Computed values

* single Al adatom on the Au(100) surface: transition-state theory on PBEsol with r2SCAN+rVV10's prefactor (remark: the same calculation in r2SCAN+rVV10 missed its lab check on barriers; the prefactor is assumed, and may be tenfold off; only a scale, as the barrier is under 3 kT) site-exchange rate per path with a top-layer atom, 400 °C 5.2e+11 s⁻¹
* isolated Ni(ads) on biaxially strained Cu(110) (ε = −3%, compressive): transition-state theory on RPBE with r2SCAN+rVV10's prefactor (remark: not checked against measurements; the prefactor is assumed, and may be tenfold off; only a scale, as the barrier is under 3 kT) site-exchange rate per path with a top-layer atom, 400 °C 3e+11 s⁻¹